[PBEsol ΔSCF on r2SCAN+rVV10 geometries] clean Rh(111), Se atom (bonded to 3 Rh of the surface) of reacted H2Se (split into Se (on Rh) and 2 × H (on Rh)), 1.01 nm⁻² coverage (remark: its lab check passed, but had no case like this; its calibration, in a metal, may not carry over; other products may be lower): core-level Se 3d5/2 binding energy (from the Fermi level, calibrated to one measured line) = 53.98 eV